DFT results

| Crystal | System | Functional | Remark | Core-level Al 2p3/2 binding energy (from the vacuum level of the adsorbate-free surface, calibrated to one measured line) [eV] |
|---|---|---|---|---|
| clean amorphous Al₂O₃ | surface Al atom (bonded to 3 O, and to S of the adsorbate; 0.2 Å below the adsorbate-free surface's top heavy atom) beside intact adsorbed EtSH, at a coverage of 0.90/nm² | HSE06 ΔSCF on r²SCAN+rVV10 geometries | its lab check passed, but had no case like this; one small patch, and a learned potential made the glass; its calibration, in a metal, may not carry over; at best metastable, as a reacted form is lower | 79.29 |